Task: estimate the PET-OMat, harmonic, on a structure that the potential relaxed and DFT didn't result for VCu2Zn in P4/mmm.
Answer: lowest Γ-point optical phonon frequency from a machine-learned potential (negative if imaginary) 24 cm^-1, highest Γ-point phonon frequency without LO-TO splitting (machine-learning potential) 281 cm^-1, MLIP-predicted frequency of the softest cell-doubling mode (negative for an unstable mode) 12 cm^-1, wavenumber of the largest imaginary mode from a machine-learned force field (written as negative, 0 if absent) 0 cm^-1, highest phonon wavenumber calculated with a machine-learning force field 290 cm^-1 and mean phonon frequency ⟨ω⟩ (MLIP) 167 cm^-1